First-principles data

| Compound | Space group | Case | Functional | Remark | Result |
|---|---|---|---|---|---|
| Ni2AuGa | - | (100) film, about 9 Å thick (on the ordered crystal's own axes) | PBEsol | - | unit-cell edge length a 2.795 angstrom; lattice parameter b 6.137 angstrom; ⟨d$_{NN}$⟩ 2.442 angstrom; separation of the outermost nuclei along the surface normal 8.017 angstrom |
| Co1 Ni3 Pt2 | P$\bar{3}$m1 | - | SevenNet-0 (machine-learned potential) | - | compression modulus 258 GPa |
| Ag4 Cu1 | C2/m | - | EAM (force field) | - | mean atomic volume 16.2 Å^3/atom |
| Cd2As2O7 | P-1 | - | r2SCAN | - | E$_f$ -1.44 eV atom⁻¹ |
| LaRu4B4 | P42/n | Ce substituting for La, 1 in 4 | PBEsol | - | average DOS within approximately ±0.4 eV of the Fermi level 0.583 states/eV per atom |
| Al2 Ca3 Ir6 Nb3 Zn1 | F222 | - | r2SCAN-L | - | average DOS within approximately ±0.4 eV of the Fermi level 0.676 states/eV per atom |
| CaMg2Pd9 | P4/mmm | Pt substituting for Pd (site 3 of 4), 1 in 18 | PBEsol | - | substitution energy E$_{sub}$ -0.19 eV |
| Mg2MnI6 | P-31m | sheet, 2 layers | r2SCAN | - | net magnetization 0.56 μB/atom |
| Mn1 S4 Ti1 V1 | Cm | - | HSE06 | doubtful: it includes the strain energy of another functional's geometry | E$_f$ -1.08 eV atom⁻¹ |
| Cr1 Pd3 | Pm$\bar{3}$m | - | LDA | - | mean atomic volume 13.6 Å^3/atom |
| In1 S4 Tl5 | C2/m | ultrathin sheet, 2-layer stack | r2SCAN+rVV10 | - | ⟨d$_{NN}$⟩ 2.774 angstrom; separation of the outermost nuclei along the surface normal 15.07 angstrom; average spacing between neighboring layers 8.562 angstrom |
| Hg2 Te3 Zn1 | P3m1 | Sb atom occupying a Hg lattice site (Sb$_\text{Hg}$) (site 1 of 2), sublattice concentration 1/8 | HSE06 | - | computed largest spacing between adjacent energy levels near the Fermi level 0.502 eV; computed ε(lowest unoccupied) − ε(highest occupied) 0.000 eV |
| Sc4CP2 | Pbam | (100) surface, 12.9 Å film | HSEsol | - | E$_{vac}$ − E$_F$ 3.71 eV |
| Fr2AgBiCl6 | Fm-3m | neutral Fr vacancy, 30-atom cell, from the pure elements | mBEEF | doubtful: it includes the strain energy of another functional's geometry | formation enthalpy 4.77 eV |
| Al2 As4 In3 P1 | Imm2 | (100)-oriented surface, 8.3 Å thin film | HSE06 | - | surface formation energy 0.64 J/m² |
| Ba1 Ce1 I4 | C2/c | Sr atom occupying a Ba lattice site (Sr$_\text{Ba}$), sublattice concentration 1/4 | PBEsol | - | unit-cell edge length a 10.16 angstrom; lattice parameter b 14.80 angstrom; c-axis length 7.304 angstrom; ⟨d$_{NN}$⟩ (dopant site, 8-fold coordination) 3.427 angstrom; change in cell volume per atom -1.248 % |
| Ag6 Sr1 Zn6 | C2/m | - | r2SCAN+SOC | - | average DOS within approximately ±0.4 eV of the Fermi level 0.311 states/eV per atom |
| NiAs-type PtSn | P63/mmc | Lu substituting for Pt, 1 in 16 | r2SCAN+SOC | doubtful: it includes the strain energy of another functional's geometry | substitution energy E$_{sub}$ 1.14 eV |
| Ca3Ir4Sn4 | I-42m | Cd substituting for Sn, 1 in 12 | PBEsol | - | substitution energy E$_{sub}$ 1.33 eV |
| Hf2 Pd1 Si2 | C2/m | (100)-oriented surface, 8.9 Å thin film | PET-OMat-S (machine-learned potential) | - | surface formation energy 1.88 J/m² |
| Ta5W3 | P4/mmm | Sc substituting for Ta (site 3 of 3), 1 in 20 | r2SCAN | - | unit-cell edge length a 3.250 angstrom; c-axis length 13.03 angstrom; ⟨d$_{NN}$⟩ (dopant site, 14-fold coordination) 3.033 angstrom; change in cell volume per atom 0.566 % |
| Co1 Ge2 Hf3 | Pnma | (001)-oriented surface, 15.4 Å thin film | PBEsol | - | computed electronic band gap 0.00 eV |
| Sn3PtS3Se5 | P3m1 | Sb substituting for Sn (site 2 of 3), 1 in 9 | SevenNet-l3i5 (machine-learned potential) | doubtful: it includes the strain energy of another functional's geometry | substitution energy E$_{sub}$ 0.64 eV |
| CrCo5 | P1 | - | PBEsol | doubtful | average DOS within approximately ±0.4 eV of the Fermi level 1.244 states/eV per atom; spin polarization ratio near the Fermi energy -7.62 %; maximum site-projected spin moment 1.207 μB |
| F4 K1 Sm1 | Pnma | (001)-oriented surface, 7.7 Å thin film | HSEsol | - | maximum site-projected spin moment 4.892 μB |
| ZrNbNiSi2 | C2/m | (001) surface, 8.2 Å film | PBEsol | - | computed electronic band gap 0.00 eV |
| Al5P2Sb3 | Imm2 | (100) surface, 4.2 Å film | PBEsol | - | surface formation energy 0.59 J/m² |
| Ga1 N8 Sc5 Y2 | C222 | - | r2SCAN | - | unit-cell edge length a 6.506 angstrom; lattice parameter b 9.127 angstrom; c-axis length 6.508 angstrom |
| Ba2Ir3O9 | I23 | Sb substituting for Ir, 1 in 6 | vdW-DF | - | average DOS within approximately ±0.4 eV of the Fermi level 0.490 states/eV per atom |
| LiDySe2 | R-3m | (11-20) surface, 4.0 Å film | PBEsol | - | IP 4.95 eV |
| Au5 Mg2 Pd5 | C2/m | neutral Au vacancy defect (v$_\text{Au}$) (next to 3 Au, 2 Mg and 7 Pd), calculated in a cell of 36 atoms | HSE12 | - | average DOS within approximately ±0.4 eV of the Fermi level 0.233 states/eV per atom |
| Br4 Cs1 In2 Rb1 | C2 | - | HSE06 | doubtful: it relaxed to a cell whose proportions differ from the given one's by over 8% | mean atomic volume 43.2 Å^3/atom |